Crystal & Space group & Case & Functional & Result \\
\hline
antiferroelectric orthorhombic PbHfO$_{3}$ & - & neutral V$_{Hf}$, relative to the pure elements, supercell of 40 atoms & PET-OMat-S (machine-learned potential) & ΔE$_{f}$ 13.80 eV \\
ScNbC$_{2}$ & R$\bar{3}$m & - & PET-OMat-S (machine-learned potential) & formation energy -0.62 eV per atom \\